Computed values

Formula, Space group, System, Theory, Remark, Result, experimental value
Zn2PdNb, "P4/mmm, No. 123", -, DFT (PBEsol), -, average DOS within approximately ±0.2 eV of the Fermi level 0.428 states/eV per atom; average vF 5.227 10⁵ m/s; Voigt–Reuss–Hill shear modulus 39.75 GPa; Young's modulus E in the Hill approximation 110.1 GPa; elastic stiffness c11 229.9 GPa; elastic stiffness c12 111.7 GPa, -
Pb3Co11Si2, "P4/mmm, No. 123", -, r2SCAN meta-GGA, doubtful, formation energy per atom 0.25 eV/atom, -
RhSbS, "P213, No. 198", "(001) face, 9.0 Å film", DFT (PBEsol), -, electron affinity χ 4.76 eV, -
Sc2LaNO2, "P-3m1, No. 164", -, r2SCAN meta-GGA, -, unit-cell parameter a 3.238 angstrom; c-axis lattice parameter 8.525 angstrom, -
AlCl3, R-3, "sheet, 4 layers", HLE17, -, calculated VBM–CBM gap 6.29 eV, -
Ag5Pd4, "I4/mmm, No. 139", "(001) face, 6.0 Å film", r2SCAN meta-GGA, -, mean nearest-neighbour distance 2.797 angstrom; film thickness measured between the outermost atomic centers 4.019 angstrom; shortest interatomic distance 2.781 angstrom, -
Nb6Mo5Ge, C2/m, "neutral Ge-on-Mo antisite (site 2 of 3), 24-atom cell", r2SCAN meta-GGA, -, average DOS within approximately ±0.4 eV of the Fermi level 0.559 states/eV per atom, -
Sn2NiMg, "Cmmm, No. 65", "substitutional Pd on the Ni site, 1 in 9", HSEsol, -, average DOS within approximately ±0.4 eV of the Fermi level 0.269 states/eV per atom, -
Pd6Zn2B, Fm-3m, "(111) surface, 4.6 Å film", r2SCAN+D3(BJ)-ATM, -, workfunction 4.98 eV, -
NbSiSb, "P4/nmm, No. 129", -, DFT-LDA, doubtful: it includes the strain energy of another functional's geometry, formation energy per atom -0.51 eV/atom, -
LaZnSi, I-4m2, "(100) surface, 6.3 Å film", DFT-LDA, -, workfunction 3.52 eV, -
NaRbS, "P4/nmm, No. 129", "(100) face, 4.7 Å film", HSE06 hybrid DFT, -, specific surface energy 0.26 J m-2, -
Ca4N2ClI, "R-3m, No. 166", "(11-20) face, 5.5 Å film", DFT (PBEsol), -, specific surface energy 0.88 J m-2, -
RhIr2Cr, "Ama2, No. 40", -, MS-B86bl, doubtful: it includes the strain energy of another functional's geometry, formation energy per atom -0.18 eV/atom, -
moissanite-6H (SiC), -, "substitutional Li on the Si site (site 1 of 3), 1 in 24", GAM, -, maximum local spin moment 0.163 μB, -
TeO2, "Fdd2, No. 43", -, HSEsol+SOC, -, calculated VBM–CBM gap 4.35 eV, "TeO2 (α, P41212): optical gap 3.75 eV"
SnZrPb2O6, "R3, No. 146", -, BEEF-vdW, -, formation energy per atom -2.03 eV/atom, -
GaIn6P4As3, "P1, No. 1", -, MVS, -, calculated largest Eg near the Fermi energy 1.569 eV; calculated energy gap between occupied and unoccupied states 1.569 eV, -
ScK2SbTe4, "P2/m, No. 10", -, BLYP, doubtful: it includes the strain energy of another functional's geometry, formation energy per atom -0.93 eV/atom, -
Sn2ZnNa2S6, "Fdd2, No. 43", "substitutional Li on the Na site, 1 in 8", HSE06 hybrid DFT, -, calculated largest Eg near the Fermi energy 2.878 eV; calculated energy gap between occupied and unoccupied states 2.878 eV, "undoped Sn2ZnNa2S6 (orthorhombic, Fdd2): band gap 2.71 eV"
Pb4SSe3, "C2/m, No. 12", "(010) face, 6.4 Å film", DFT-LDA, -, specific surface energy 0.65 J m-2, -
GaCsCl3, "P-1, No. 2", -, HSE06 hybrid DFT, -, calculated VBM–CBM gap 5.01 eV, -
Pb2SSe, "I41/amd, No. 141", "(110) face, 8.5 Å film", LAK, doubtful: it includes the strain energy of another functional's geometry, specific surface energy 0.24 J m-2, -
SnAuAs, "C2, No. 5", "(100) face, 10.0 Å film", DFT (PBEsol), -, workfunction 4.88 eV, -